First-principles data

rev-vdW-DF2 predicts that substitutional Ag at a lattice site 4.5 Å below the stepped Rh(211) surface has an Ag height above the topmost atoms of the clean surface of -4.53 Å, a Δr(Ag) relative to the lattice site of 0.01 Å, a closest silver–rhodium contact distance of 2.72 Å, a net Bader charge of Ag of 0.03 e and a maximum host-atom displacement of 0.06 Å.
rev-vdW-DF2 gives Ag_Co in CoSi(100) (Co/Si-terminated, site depth 0.1 Å) an Ag height above the topmost atoms of the clean surface of 0.49 Å, a Δr(Ag) relative to the lattice site of 0.55 Å, a closest silver–silicon contact distance of 2.51 Å, a closest silver–cobalt contact distance of 2.82 Å, a net Bader charge of Ag of -0.18 e and a maximum host-atom displacement of 0.17 Å.